DFT results

| Compound | Space group | Case | Functional | Remark | Electron effective mass m* [m_e] |
|---|---|---|---|---|---|
| Zn3SbI3 | Pm | - | r2SCAN | - | 0.20 |
| HfO₁₀TiZr₃ | R3m | - | r2SCAN | - | 3.44 |
| Ag₄GeS₆Si | Cm | under an applied pressure of 8 GPa | PBEsol+D3(BJ) | doubtful | 0.30 |
| AsK₃S₄ | I4̄3m | fixed Rb₃AsS₄ cell | LDA | - | 0.78 |
| MoS₃SeW | - | two-dimensional crystal, uniaxial ΔL/L0 = -1% along the in-plane direction orthogonal to a shortest lattice vector | r2SCAN | - | 0.41 |
| Cu₂HgS₂SeSiTe | P1 | (001) plane strained biaxially by -4.5% | optPBE-vdW | - | 0.11 |
| MgScAlHfO6 | R3 | - | HSE06 | - | 1.71 |
| AgBC₄N₄ | P4̄3m | uniaxial strain ε = +0.8% along [001] | HSE06 | - | 2.37 |
| CdCsF₅Rb₂ | Immm | (100) plane strained biaxially by -0.75% | PBEsol | - | 0.49 |
| C6H8Br4Hg2N2 | P-1 | on the lattice of C6H8Cl4Hg2N2 | r²SCAN+D4 | - | 1.09 |
| CO₂-III | Cmce | under an applied pressure of 1 GPa | rVV10 | - | 0.72 |
| BaCF | C2/m | sheared by +4.5% between the [100] and [010] axes | r2SCAN | - | 0.88 |